First-principles data

Crystal, Space group, System, Method, Formation energy [eV/atom]
Y3O4Cl, R-3m, -, r2SCAN+rVV10, -3.73
LaSc3O6, P63/m, -, r²SCAN, -3.75
YbUN2, I41/amd, -, r²SCAN, -1.63
CdCN2, R-3m, -, r2SCANh, -0.02
ordered InAs0.5P0.5, P-4m2, -, r²SCAN, -0.38
Ta3Ni6C2, I4/mmm, -, r²SCAN, -0.26
ScNi2H6, P63/mcm, without spin polarization, r²SCAN, -0.30
GdMgAg2, Fm-3m, -, r2SCAN+rVV10, -0.24
RuIr2B2, P63/mmc, -, r²SCAN, -0.23
CaMg2Bi2, P-3m1, -, r2SCANh, -0.74
Sm2Rh11, P-3m1, -, GGA-PBE, -0.24
Co2(AsO4)Cl, P21/m, -, r2SCAN+U, -1.37
LuAl, Pm-3m, -, r²SCAN, -0.41
Mg4As2Te, R-3m, -, r2SCAN+rVV10, -0.83
Ca3BN3, P4/mmm, -, r2SCAN+rVV10, -1.32
MgNiCuSb, F-43m, -, r²SCAN, -0.06